r2SCAN meta-GGA run on intermetallic V4W4Sn (space group Imm2, no. 44), under an applied pressure of 8 GPa finished: N(E) within ~0.2 eV of E_F = 0.906 states/eV per atom
r2SCAN-L run on InGa3AsSb3 (space group P3m1, no. 156), lattice fixed to that of InGa3PSb3 finished: N(E) within ~0.2 eV of E_F = 0.053 states/eV per atom